DFT-r2SCAN gives SmBi2O4I in P4/mmm (600 K) a median v_g of heat-carrying phonons along the direction of lowest κ of 1.5 km/s and a median lifetime of heat-carrying phonons along the direction of lowest thermal conductivity of 15 ps.

DFT-r2SCAN predicts that Sr2NbWN5 in Cmc21 (at 300 K) has a median v_g of heat-carrying phonons along the direction of lowest κ of 2.1 km/s and a median lifetime of heat-carrying phonons along the direction of lowest thermal conductivity of 12 ps.

DFT-r2SCAN predicts that ThNCl in P4/nmm (600 K) has a κ-weighted median phonon group velocity for transport along the most conductive direction of 2.2 km/s and a median relaxation time τ of the heat carriers in the direction of maximum thermal conductivity of 2.9 ps.

r2SCAN+rVV10 gives CsGdZnSe3 in Cmcm (600 K) a median v_g of heat-carrying phonons along the direction of lowest κ of 1.1 km/s and a median lifetime of heat-carrying phonons along the direction of lowest thermal conductivity of 8.8 ps.

r2SCAN+rVV10 gives Rb2TiP2 in Ibam (300 K) a κ-weighted median phonon group velocity for transport along the most conductive direction of 3.3 km/s and a median relaxation time τ of the heat carriers in the direction of maximum thermal conductivity of 2.2 ps.

DFT-r2SCAN gives SrBe2N2 in I4/mcm (600 K) a κ-weighted median phonon group velocity for transport along the most conductive direction of 4.9 km/s and a median relaxation time τ of the heat carriers in the direction of maximum thermal conductivity of 1.0 ps.

DFT-r2SCAN gives Nd3AgSiS7 in P63 (at 600 K) a median v_g of heat-carrying phonons along the direction of lowest κ of 1.6 km/s and a median lifetime of heat-carrying phonons along the direction of lowest thermal conductivity of 7.6 ps.

r2SCAN+rVV10 gives P2Se in P2_1/m (600 K) a median v_g of heat-carrying phonons along the direction of lowest κ of 1.3 km/s and a median lifetime of heat-carrying phonons along the direction of lowest thermal conductivity of 27 ps.

DFT-r2SCAN predicts that CuTaO3F in P-1 (600 K) has a κ-weighted median phonon group velocity for transport along the most conductive direction of 2.4 km/s and a median relaxation time τ of the heat carriers in the direction of maximum thermal conductivity of 6.0 ps.

r2SCAN+rVV10 predicts that BaSrCa2Sb2O in I4mm (600 K) has a κ-weighted median phonon group velocity for transport along the most conductive direction of 2.0 km/s and a median relaxation time τ of the heat carriers in the direction of maximum thermal conductivity of 6.3 ps.

r2SCAN+rVV10 predicts that InSbTe3 in P2_1/m (300 K) has a median v_g of heat-carrying phonons along the direction of lowest κ of 1.0 km/s and a median lifetime of heat-carrying phonons along the direction of lowest thermal conductivity of 48 ps.

r2SCAN+U gives FeOF in Pnma (300 K) a κ-weighted median phonon group velocity for transport along the most conductive direction of 2.7 km/s and a median relaxation time τ of the heat carriers in the direction of maximum thermal conductivity of 4.1 ps.

r2SCAN+rVV10 gives Nb3SeI3Br4 in P3m1 (600 K) a median v_g of heat-carrying phonons along the direction of lowest κ of 1.3 km/s and a median lifetime of heat-carrying phonons along the direction of lowest thermal conductivity of 16 ps.

DFT-r2SCAN predicts that YAuO3 in P2_1/m (600 K) has a median v_g of heat-carrying phonons along the direction of lowest κ of 1.5 km/s and a median lifetime of heat-carrying phonons along the direction of lowest thermal conductivity of 6.4 ps.

r2SCAN+rVV10 gives CrTeSe4 in P2/m (at 300 K) a κ-weighted median phonon group velocity for transport along the most conductive direction of 1.9 km/s and a median relaxation time τ of the heat carriers in the direction of maximum thermal conductivity of 19 ps.

DFT-r2SCAN gives La2SnO2S3 in Pnma (300 K) a median v_g of heat-carrying phonons along the direction of lowest κ of 1.6 km/s and a median lifetime of heat-carrying phonons along the direction of lowest thermal conductivity of 13 ps.